Calculated properties

r2SCAN molecular dynamics gives one impact of a neutral 25 eV Kr atom on Si(100)-2×1 fully covered by Br-Si-Si-Br dimers (normal incidence, aimed 0.1 Å from the highest Si atom, on a line passing 0.77 Å from an Br 2.1 Å above the top and 0.10 Å from an Si at the top, slab at 0 K) (remark: not checked against measurements; one trajectory, not a mean) a KE of reflected Kr of 0.95 eV, a fraction of incident energy retained by the reflected Kr of 3.8 %, an exit angle of the scattered Kr from the surface normal of 21 ° and an angle through which the reflected Kr projectile is deflected from its original direction of 159 °.